Ir on Hf's site in monoclinic HfO2 (space group P21/c) (net spin 3 μB at charge +2 and 2 μB at charge +1, in a metastable form at charge +1) was studied in DFT-r2SCAN (remark: the spin is unsure), where its configuration-coordinate difference ΔQ between the q = +2 and q = +1 equilibrium geometries equals 2.11 amu^½ Å and its maximum ionic displacement between the +2 and +1 charge states equals 0.16 Å.